DFT results

- Cu [No. 225], solute element Pd at the (111)-oriented free surface, unreconstructed vicinal (332) surface, close-packed B-type steps (triangular microfacet), terrace width 11.7 Å, Pd adatom in an fcc hollow site on the terrace, one per 7.6 Å of step length: DFT-PBEsol z − z(unrelaxed terrace) 1.84 Å, d_min(Pd-Cu) 2.42 Å